First-principles data

PBEsol predicts that Ce3Na2RbS6 (C2/m, no. 12) has an average nearest-neighbor distance around Rb (CN = 6) of 3.147 Å and an average nearest-neighbor distance around Na (CN = 6) of 3.068 Å.

r²SCAN gives Cs2Rb2AuBr3 (Cmmm) an average nearest-neighbor distance around Rb (CN = 6) of 3.568 Å.

r²SCAN predicts that ordered Cs0.2Rb0.8F (C2/m, no. 12) has an average nearest-neighbor distance around Rb (CN = 6) of 2.835 Å.

r²SCAN gives BiLaRb2Se4 (P2/m, no. 10) an average nearest-neighbor distance around Rb (CN = 6) of 3.467 Å.

PBEsol predicts that Ce3NaRb2S6 (C2/m, no. 12) has an average nearest-neighbor distance around Rb (CN = 6) of 3.243 Å and an average nearest-neighbor distance around Na (CN = 6) of 3.183 Å.

r²SCAN predicts that Rb3CsHFBr2 (Pm, no. 6) has an average nearest-neighbor distance around Rb (CN = 6) of 3.222 Å and an average nearest-neighbor distance around Cs (CN = 6) of 3.314 Å.

r²SCAN predicts that Cs3Rb3Au2Br4 (C2/m) has an average nearest-neighbor distance around Rb (CN = 6) of 3.515 Å and an average nearest-neighbor distance around Cs (CN = 6) of 3.613 Å.